{"formula": "Rb2RuO2F4", "sg": "C2/m", "xc": "r²SCAN + SOC", "valence spin splitting [meV]": 0.00, "valence spin splitting coefficient α [eV Å]": 0.00, "conduction spin splitting [meV]": 0.00, "conduction spin splitting coefficient α [eV Å]": 0.00}
{"formula": "rhombohedral KMgVO4", "sg": "#148", "xc": "r²SCAN + SOC", "valence spin splitting [meV]": 0.00, "valence spin splitting coefficient α [eV Å]": 0.00, "conduction spin splitting [meV]": 0.00, "conduction spin splitting coefficient α [eV Å]": 0.00}
{"formula": "FeSi-type RuSi", "sg": "#198", "xc": "r²SCAN + SOC", "valence spin splitting [meV]": 87, "conduction spin splitting [meV]": 59}
{"formula": "rhombohedral SiO2", "sg": "#148", "xc": "r²SCAN + SOC", "valence spin splitting [meV]": 0.00, "valence spin splitting coefficient α [eV Å]": 0.00, "conduction spin splitting [meV]": 0.00, "conduction spin splitting coefficient α [eV Å]": 0.00}
{"formula": "orthorhombic Ba5Ga4Te4S7", "sg": "#44", "xc": "r²SCAN + SOC", "valence spin splitting [meV]": 0.00, "valence spin splitting coefficient α [eV Å]": 0.06, "conduction spin splitting [meV]": 0.00, "conduction spin splitting coefficient α [eV Å]": 0.21}
{"formula": "LiInTeS", "sg": "Cc", "xc": "r²SCAN + SOC", "valence spin splitting [meV]": 12, "valence spin splitting coefficient α [eV Å]": 0.30, "conduction spin splitting [meV]": 15, "conduction spin splitting coefficient α [eV Å]": 0.47}
{"formula": "orthorhombic CuCoPtS4", "sg": "#74", "xc": "r²SCAN + SOC", "valence spin splitting [meV]": 0.00, "valence spin splitting coefficient α [eV Å]": 0.00, "conduction spin splitting [meV]": 0.00, "conduction spin splitting coefficient α [eV Å]": 0.00}
{"formula": "orthorhombic Na2CaCdAs2", "sg": "#26", "xc": "r²SCAN + SOC", "valence spin splitting [meV]": 26, "valence spin splitting coefficient α [eV Å]": 0.87, "conduction spin splitting [meV]": 0.00, "conduction spin splitting coefficient α [eV Å]": 0.08}